hybrid DFT (HSE06) gives a substitutional fluorine impurity at the oxygen site next to a substitutional fluorine impurity at the oxygen site in α-quartz SiO2 (charge +1, spin 1/2, about C1 symmetry, nucleus: F with 1 Si at 1.59 Å, part of the defect, 2.68 Å from the atom with the most spin) (remark: this charge is never the stable one; in a test radical the isotropic part was over 25% off the all-electron value) a principal ¹⁹F hyperfine value (smallest in size) of 321 MHz, a principal ¹⁹F hyperfine value (middle in size) of 323 MHz, a principal ¹⁹F hyperfine value (largest in size) of 836 MHz and a core-polarization part of the isotropic ¹⁹F hyperfine coupling of -110 MHz.